Simulation summary

We ran ωB97M-V/C-PCM//B3LYP-D4 on H₂F₃⁻-induced Si–O bond scission in Si(CH₃)(OH)₂–OSi(OH)₃ (low-k OSG cluster model) in aqueous solution (explicit solvation by 3 further H2O, 1 mol dm⁻³ etchant, by an associative mechanism) (remark: this method missed its lab check; the change with temperature is unreliable) and found that its log10 of the pseudo-first-order Eyring rate constant per bond in s⁻¹ at 80 °C and 1 mol/L etchant is 0.9.
We ran LC-ωPBE-D3(BJ)/SMD//B3LYP-D4 on the aqueous cleavage of the Si-N bond of Si(CH3)(OH)2-NHSiH3 (a cluster model of SiCN) by HF with H3PO4 (3 further explicit waters, etchant at 1 mol/L, its parts already together, associative path) (remark: this method missed its lab check; the change with temperature is unreliable; ωB97M-V's Si-N barriers are far below those from measured etch rates) and found that its log10 of the pseudo-first-order Eyring rate constant per bond in s⁻¹ at 80 °C and 1 mol/L preassociated etchant is 5.9 and its log10 of the pseudo-first-order Eyring rate constant per bond in s⁻¹ at 160 °C and 1 mol/L preassociated etchant is 5.1.
When the aqueous cleavage of the Si-Si bond of Si(OH)3-SiH2PH2 (a cluster model of phosphorus-doped silicon) by HF (explicit solvation by 3 further H2O, 1 mol dm⁻³ etchant, by an associative mechanism) is calculated with r2SCAN-D4/SMD//B3LYP-D4 (remark: this method missed its lab check; the change with temperature is unreliable), the log10 of the pseudo-first-order Eyring rate constant per bond in s⁻¹ at 80 °C and 1 mol/L etchant is 0.8.
We ran LC-ωPBE-D3(BJ)/SMD//B3LYP-D4 on F⁻-assisted H₂O₂ oxidation of the Si–H bond in Si(SiH₃)₂(OH)-H in water (Si cluster model) (microsolvated by 3 additional waters, 1 M etchant with its components preassociated, oxidation via a stepwise route) (remark: this method missed its lab check; the change with temperature is unreliable) and found that its log10 of the pseudo-first-order Eyring rate constant per bond in s⁻¹ at 80 °C and 1 mol/L preassociated etchant is -5.7.
We ran LC-ωPBE-D3(BJ)/SMD//B3LYP-D4 on the breaking of the Si–O bond by an aqueous F⁻ ion in a Si(OH)₃-OSi(NH₂)₃ cluster representing silicon oxynitride (explicit solvation by 3 further H2O, 1 mol dm⁻³ etchant, by an associative mechanism) (remark: this method missed its lab check; the change with temperature is unreliable) and found that its log10 of the pseudo-first-order Eyring rate constant per bond in s⁻¹ at 80 °C and 1 mol/L etchant is 1.0.
We ran PBE0-D3(BJ)/SMD//B3LYP-D4 on the reaction of H₃O⁺(aq) with the ScN model cluster ScF₂(H₂O)-NHSc(OH)₂(H₂O) that hydrolyzes the Sc–N bond (3 extra explicit H2O, [etchant] = 1 M, hydrolysis pathway) (remark: this method missed its lab check; the change with temperature is unreliable; the metal has fewer neighbors than in many solids, so may react far more easily than its film; the metal may hold too few waters; ωB97M-V's barriers on metals are below measured ones; forms with a further bridge, which can be much lower, were left out) and found that its log10 of the pseudo-first-order Eyring rate constant per bond in s⁻¹ at 80 °C and 1 mol/L etchant is 5.2 and its log10 of the pseudo-first-order Eyring rate constant per bond in s⁻¹ at 160 °C and 1 mol/L etchant is 6.4.
When hydrated HF₂⁻ cleaving the Si-Si bond of SiF₃-SiH₂CH₃, a cluster model of C-doped Si (explicit solvation by 3 further H2O, 1 mol dm⁻³ etchant, by an associative mechanism) is calculated with LC-ωPBE-D3(BJ)/SMD//B3LYP-D4 (remark: this method missed its lab check; the change with temperature is unreliable), the log10 of the pseudo-first-order Eyring rate constant per bond in s⁻¹ at 80 °C and 1 mol/L etchant is -2.6.
When wet-chemical scission of the tin silicate model compound SnF₃–OSi(OH)₃ at its Sn–O linkage by HF combined with H₃O⁺ in aqueous medium (reactants plus 3 explicit H2O, preformed etchant complex conc. 1 M, incoming group attaches to the metal first) is calculated with r2SCAN-D4/SMD//B3LYP-D4 (remark: this method missed its lab check; the change with temperature is unreliable; the metal has fewer neighbors than in many solids, so may react far more easily than its film; the metal may hold too few waters; ωB97M-V's barriers on metals are below measured ones; forms with a further bridge, which can be much lower, were left out), the log10 of the pseudo-first-order Eyring rate constant per bond in s⁻¹ at 80 °C and 1 mol/L preassociated etchant is 8.4.
We ran ωB97M-V/C-PCM//B3LYP-D4 on Si-O cleavage by aqueous H₂PO₄⁻ etchant in a Si(OH)₃-OB(OH)₂ cluster model of BSG (borosilicate glass) (explicit solvation by 3 further H2O, 1 mol dm⁻³ etchant, by an associative mechanism) (remark: this method missed its lab check; the change with temperature is unreliable) and found that its log10 of the pseudo-first-order Eyring rate constant per bond in s⁻¹ at 80 °C and 1 mol/L etchant is 4.6 and its log10 of the pseudo-first-order Eyring rate constant per bond in s⁻¹ at 160 °C and 1 mol/L etchant is 4.1.
When the aqueous cleavage of the Si-N bond of Si(NH2)F2-N(SiH3)2 (a cluster model of silicon nitride) by water (helped by NH3) (3 further explicit waters, etchant at 1 mol/L, associative path) is calculated with r2SCAN-D4/SMD//B3LYP-D4 (remark: this method missed its lab check; the change with temperature is unreliable; ωB97M-V's Si-N barriers are far below those from measured etch rates), the log10 of the pseudo-first-order Eyring rate constant per bond in s⁻¹ at 80 °C and 1 mol/L etchant is 6.6.
When the aqueous cleavage of the Si-H bond of SiF3-H by OH⁻ with N(CH3)4⁺ (3 further explicit waters, etchant at 1 mol/L, its parts already together, associative path) is calculated with PBE0-D3(BJ)/SMD//B3LYP-D4 (remark: this method missed its lab check; the change with temperature is unreliable; another path, with a much lower barrier, may be taken instead), the log10 of the pseudo-first-order Eyring rate constant per bond in s⁻¹ at 80 °C and 1 mol/L preassociated etchant is -1.3.
When aqueous Si–Si hydrolysis of the silicon model cluster SiF₃–Si(OH)₃ (neat H₂O, associative path, 3 added explicit H₂O) is calculated with PBE0-D3(BJ)/SMD//B3LYP-D4 (remark: this method missed its lab check; the change with temperature is unreliable), the log10 k (Eyring, per bond, k in s⁻¹, 80 °C, pure water) is -1.9 and the log10 k (Eyring, per bond, k in s⁻¹, 160 °C, pure water) is -0.9.
We ran LC-ωPBE-D3(BJ)/SMD//B3LYP-D4 on wet-chemical scission of the titanium silicate model compound TiF₃–OSi(OH)₃ at its Ti–O linkage by HF combined with H₃O⁺ in aqueous medium (reactants plus 3 explicit H2O, preformed etchant complex conc. 1 M, incoming group attaches to the metal first) (remark: this method missed its lab check; the change with temperature is unreliable; the metal has fewer neighbors than in many solids, so may react far more easily than its film; the metal may hold too few waters; ωB97M-V's barriers on metals are below measured ones; forms with a further bridge, which can be much lower, were left out) and found that its log10 of the pseudo-first-order Eyring rate constant per bond in s⁻¹ at 80 °C and 1 mol/L preassociated etchant is 7.9.
When Si-Si oxidation in the SiH₂F-SiH₃ silicon cluster model by H₂SO₅(aq) (microsolvated by 3 additional waters, 1 M etchant with its components preassociated, oxidation via a stepwise route) is calculated with ωB97M-V/C-PCM//B3LYP-D4 (remark: this method missed its lab check; the change with temperature is unreliable), the log10 of the pseudo-first-order Eyring rate constant per bond in s⁻¹ at 80 °C and 1 mol/L preassociated etchant is -3.9 and the log10 of the pseudo-first-order Eyring rate constant per bond in s⁻¹ at 130 °C and 1 mol/L preassociated etchant is -2.8.
We ran ωB97M-V/C-PCM//B3LYP-D4 on the cleavage of the Si–N bond by aqueous F⁻ in the SiF₃-NHSi(CH₃)₃ cluster model of SiCN (explicit solvation by 3 further H2O, 1 mol dm⁻³ etchant, by an associative mechanism) (remark: this method missed its lab check; the change with temperature is unreliable; ωB97M-V's Si-N barriers are far below those from measured etch rates) and found that its log10 of the pseudo-first-order Eyring rate constant per bond in s⁻¹ at 80 °C and 1 mol/L etchant is 5.7.
We ran ωB97M-V/C-PCM//B3LYP-D4 on Si–Si bond oxidation by ClO⁻ in water at a SiF₂-Si edge site of the H-capped Si10 cage cluster modeling Si(100) (one-step oxidation pathway at c_etchant = 1 M, model with 3 additional explicit H₂O) (remark: this method missed its lab check; the change with temperature is unreliable; rough, as its top isn't a saddle; only the oxidant's O transfer was searched, and its Cl transfer may be much faster) and found that its log10 of the pseudo-first-order Eyring rate constant per bond in s⁻¹ at 80 °C and 1 mol/L etchant is 5.6.
When water-induced Ga–As bond scission in aqueous Ga(OH)₂(H₂O)-AsH₂ (a molecular model of GaAs) (hydrolysis in pure water, 3 additional explicit water molecules) is calculated with ωB97M-V/C-PCM//B3LYP-D4 (remark: this method missed its lab check; the change with temperature is unreliable; the metal has fewer neighbors than in many solids, so may react far more easily than its film; the metal may hold too few waters; ωB97M-V's barriers on metals are below measured ones), the log10 k (Eyring, per bond, k in s⁻¹, 80 °C, pure water) is -0.6 and the log10 k (Eyring, per bond, k in s⁻¹, 160 °C, pure water) is 0.3.
We ran DLPNO-CCSD(T)/CBS//B3LYP-D4 plus ωB97M-V/SMD solvation on the cleavage of the Si–Sn bond by aqueous F⁻ in the SiH₂(OH)-SnH₃ cluster model of SiGeSn (explicit solvation by 3 further H2O, 1 mol dm⁻³ etchant, by an associative mechanism) (remark: this method missed its lab check; the change with temperature is unreliable; rough, as its top isn't a saddle) and found that its log10 of the pseudo-first-order Eyring rate constant per bond in s⁻¹ at 80 °C and 1 mol/L etchant is 5.2.
We ran r2SCAN-D4/SMD//B3LYP-D4 on ClO⁻ oxidation of the Si–H bond in Si(OSiH₃)₂(SiH₃)-H in water (cluster model of native oxide on Si) (reactants plus 3 explicit H2O, etchant conc. 1 M, multistep oxidative route) (remark: this method missed its lab check; the change with temperature is unreliable; only the oxidant's O transfer was searched, and its Cl transfer may be much faster) and found that its log10 of the pseudo-first-order Eyring rate constant per bond in s⁻¹ at 80 °C and 1 mol/L etchant is 6.2.
We ran ωB97M-V/C-PCM//B3LYP-D4 on the aqueous cleavage of the Ge-O bond of Ge(OH)3-OGe(OH)3 (a cluster model of GeO2) by water (2 further explicit waters, in pure water, associative path) (remark: this method missed its lab check; the change with temperature is unreliable) and found that its log10 k (Eyring, per bond, k in s⁻¹, 80 °C, pure water) is 1.2 and its log10 k (Eyring, per bond, k in s⁻¹, 160 °C, pure water) is 1.3.
We ran LC-ωPBE-D3(BJ)/SMD//B3LYP-D4 on the aqueous cleavage of the Si-N bond of Si(OH)F2-NHSiH3 (a cluster model of silicon nitride) by HF with HCl (3 further explicit waters, etchant at 1 mol/L, its parts already together, associative path) (remark: this method missed its lab check; the change with temperature is unreliable; ωB97M-V's Si-N barriers are far below those from measured etch rates) and found that its log10 of the pseudo-first-order Eyring rate constant per bond in s⁻¹ at 80 °C and 1 mol/L preassociated etchant is 4.6.
When the aqueous oxidation of the Si-Si bond of Si(OH)-Si at a corner of a ten-atom cage cut from silicon and capped with H, as on a (111) face (a cluster model of silicon) by peracetic acid with HF (microsolvated by 3 additional waters, 1 M etchant with its components preassociated, oxidation via a stepwise route) is calculated with r2SCAN-D4/SMD//B3LYP-D4 (remark: this method missed its lab check; the change with temperature is unreliable), the log10 of the pseudo-first-order Eyring rate constant per bond in s⁻¹ at 80 °C and 1 mol/L preassociated etchant is 1.1.
When the reaction SiF₃-OZr(OH)₃ + H2O (aqueous Si–O cleavage, Zr silicate cluster model) (neat H₂O, associative path, 3 added explicit H₂O) is calculated with LC-ωPBE-D3(BJ)/SMD//B3LYP-D4 (remark: this method missed its lab check; the change with temperature is unreliable; the metal has fewer neighbors than in many solids, so may react far more easily than its film; the metal may hold too few waters; forms with a further bridge, which can be much lower, were left out), the log10 k (Eyring, per bond, k in s⁻¹, 80 °C, pure water) is 5.8 and the log10 k (Eyring, per bond, k in s⁻¹, 160 °C, pure water) is 6.9.
We ran r2SCAN-D4/SMD//B3LYP-D4 on wet-chemical scission of the organosilicate low-k model compound Si(CH₃)₂(OH)–OSi(OH)₃ at its Si–O bond by HF combined with H₃PO₄ in aqueous medium (3 more waters included explicitly, 1 mol dm⁻³ etchant with its components already associated, proceeds associatively) (remark: this method missed its lab check; the change with temperature is unreliable) and found that its log10 of the pseudo-first-order Eyring rate constant per bond in s⁻¹ at 80 °C and 1 mol/L preassociated etchant is 0.5 and its log10 of the pseudo-first-order Eyring rate constant per bond in s⁻¹ at 160 °C and 1 mol/L preassociated etchant is 0.6.